Computed values

r2SCAN and r2SCAN+rVV10 run on Al7Te10 [R32] (remark: signs depend on the cell's orientation) finished: linear electrooptic coefficient r11 (ionic term) = 0.04 pm/V, linear electrooptic coefficient r41 (ionic term) = -0.29 pm/V
DFT-r2SCAN run on VCu3Te3S [R3m] (remark: signs depend on the cell's orientation) finished: linear electrooptic coefficient r33 (ionic term) = -0.45 pm/V, linear electrooptic coefficient r22 (ionic term) = 0.44 pm/V, linear electrooptic coefficient r13 (ionic term) = 0.61 pm/V, linear electrooptic coefficient r51 (ionic term) = 0.02 pm/V
DFT-r2SCAN run on Sm3TaO7 [C2221] (remark: signs depend on the cell's orientation) finished: linear electrooptic coefficient r41 (ionic term) = 0.58 pm/V, linear electrooptic coefficient r63 (ionic term) = -0.33 pm/V, linear electrooptic coefficient r52 (ionic term) = 0.05 pm/V
DFT-r2SCAN run on ZnAgPS4 [Pna2_1] (remark: signs depend on the cell's orientation) finished: linear electrooptic coefficient r33 (ionic term) = -0.95 pm/V, linear electrooptic coefficient r51 (ionic term) = 0.75 pm/V, linear electrooptic coefficient r23 (ionic term) = 0.73 pm/V, linear electrooptic coefficient r13 (ionic term) = 0.38 pm/V, linear electrooptic coefficient r42 (ionic term) = 0.59 pm/V
DFT-r2SCAN run on Ag2GeS3 [Cc] (remark: signs depend on the cell's orientation) finished: linear electrooptic coefficient r11 (ionic term) = 4.10 pm/V, linear electrooptic coefficient r62 (ionic term) = -1.23 pm/V, linear electrooptic coefficient r21 (ionic term) = -1.46 pm/V, linear electrooptic coefficient r42 (ionic term) = 0.94 pm/V, linear electrooptic coefficient r23 (ionic term) = 0.09 pm/V, linear electrooptic coefficient r51 (ionic term) = 1.94 pm/V
DFT-r2SCAN run on LiCs2PO4 [Cmc2_1] (remark: signs depend on the cell's orientation) finished: linear electrooptic coefficient r33 (ionic term) = 1.49 pm/V, linear electrooptic coefficient r13 (ionic term) = -1.50 pm/V, linear electrooptic coefficient r51 (ionic term) = -1.24 pm/V, linear electrooptic coefficient r42 (ionic term) = 0.11 pm/V, linear electrooptic coefficient r23 (ionic term) = -0.20 pm/V
DFT-r2SCAN run on Sn2In2CuAgS8 [Imm2] (remark: signs depend on the cell's orientation) finished: linear electrooptic coefficient r33 (ionic term) = 0.12 pm/V, linear electrooptic coefficient r23 (ionic term) = -0.74 pm/V, linear electrooptic coefficient r13 (ionic term) = 0.15 pm/V, linear electrooptic coefficient r51 (ionic term) = 0.17 pm/V, linear electrooptic coefficient r42 (ionic term) = -1.38 pm/V
DFT-r2SCAN run on HfCaSi2O7 [C2] (remark: signs depend on the cell's orientation) finished: linear electrooptic coefficient r41 (ionic term) = 1.81 pm/V, linear electrooptic coefficient r43 (ionic term) = -1.52 pm/V, linear electrooptic coefficient r32 (ionic term) = -0.92 pm/V, linear electrooptic coefficient r52 (ionic term) = 0.38 pm/V, linear electrooptic coefficient r63 (ionic term) = 0.39 pm/V, linear electrooptic coefficient r22 (ionic term) = 0.19 pm/V